DFT results

tetragonal Ge5SiN8 (I-4)
functional: r2SCAN
calculated widest gap near the Fermi level: 2.738 eV
calculated gap between filled and empty levels: 2.738 eV

rhombohedral LaY2AlO6 (R3), substitutional N impurity at the O site (next to 1 Al, 1 La and 2 Y), 16.7% N doping
functional: PBEsol
calculated widest gap near the Fermi level: 2.712 eV
calculated gap between filled and empty levels: 0.615 eV

L12 ScIn3, (111) slab, 10.3 Å thick film
functional: WC
calculated band gap: 0.00 eV

GaAl4Sb5 (R3m), (11-20) surface, 4.3 Å film
functional: r2SCAN
electron affinity: 3.67 eV

HfZrNb4C2N4 (C2/m)
functional: r2SCAN
mean distance from Zr to its 6 nearest neighbours: 2.273 Å
mean distance from Hf to its 6 nearest neighbours: 2.239 Å

W2SSe3 (P3m1), Br substituting for Se (site 3 of 3), 8.33% Br
functional: PBE+D3(BJ)
lattice constant a: 3.235 Å
lattice constant c: 12.75 Å
mean distance from the doped site to its 3 nearest neighbours: 2.629 Å
change in volume per atom: 0.490 %

rutile ZnF2, substitutional Ag impurity at the Zn site, 12.5% Ag doping, +1.6% biaxial strain in the (001) plane
functional: PW91
net spin moment of the cell: 1 μB
largest spin moment on one atom: 0.549 μB

orthorhombic Mg3Zn5O8 (Imm2)
functional: HSE06@PBE
calculated widest gap near the Fermi level: 3.326 eV
calculated gap between filled and empty levels: 3.326 eV